crystal & symmetry & case & functional & result & experiment \\
\hline
vacancy-ordered double perovskite rubidium hafnium chloride & Fm$\bar{3}$m & - & HSEsol & volume per atom 28.8 Å^3/atom & - \\
tetragonal CsBaCrF$_{5}$ & I4/mmm & - & r2SCAN+U+rVV10 & D$_{calc}$ 4.85 g/cc & - \\
monoclinic FeVO$_{3}$ & Cc & - & r2SCAN+U & ΔE$_{f}$ -2.04 eV per atom & - \\
monoclinic Gd$_{6}$PdGa$_{3}$ & Cm & - & r²SCAN & net magnetic moment μ 4.82 μB/atom & - \\
HgTe & C2/c & - & r²SCAN & D$_{calc}$ 8.14 g/cc; decomposition energy (negative if stable) 64 meV atom⁻¹; cohesive energy E$_{c}$ 1.50 eV per atom & HgTe (F-43m): cohesive energy 295 kJ/mol (heats of formation); HgTe (zincblende, F-43m): density 8.076 g/cm³ (300 K) \\
NaAgHgO2 & I4mm & - & r²SCAN & D$_{calc}$ 7.74 g/cc; decomposition energy (negative if stable) 66 meV atom⁻¹; cohesive energy E$_{c}$ 2.69 eV per atom; Fermi-level density of states 0.08 per eV per atom & - \\
trigonal strontium metatantalate & P$\bar{3}$1m & - & r²SCAN & ΔE$_{f}$ -3.27 eV per atom & - \\
Co3InN & Pm-3m & - & r²SCAN & ΔE$_{f}$ 0.00 eV per atom & - \\
InAlP2 & Cm & - & r2SCANh & net magnetic moment μ 0.00 μB/atom & - \\
cubic YCu$_{4}$Mn$_{3}$O$_{12}$ & Im$\bar{3}$ & - & r²SCAN & net magnetic moment μ 0.00 μB/atom & - \\
monoclinic LaNb$_{3}$WO$_{12}$ & Pm & temperature: 1200 & PET-MAD, by heating in classical dynamics & onset temperature of the first change in average crystal symmetry in MD heating runs using a universal machine-learning potential 412 K & - \\
orthorhombic NaFe$_{4}$S$_{4}$ & Cmmm & - & r2SCAN+rVV10 & calculated energy gap 0.00 eV & - \\